First-principles data

| Formula | System | Method | Remark | Quadrupole coupling C_Q of ¹⁷O [MHz] | Field-gradient asymmetry η |
|---|---|---|---|---|---|
| amorphous InGaZnO4 (cooled at 270 K/ps) | O atom (bonded to 2 Ga and 1 Zn; 3.43 Å from the defect) at interstitial H (charge -1; as a hydroxyl; nearest metals Zn at 2.4 Å, Zn at 2.5 Å, In at 2.7 Å, In at 2.8 Å and Ga at 3.2 Å) | r2SCAN meta-GGA | such values missed their lab check; a learned potential made the glass; metals trap two of the electrons, and in HSE06 such forms are almost never as stable as charge +1 | 3.93 | 0.74 |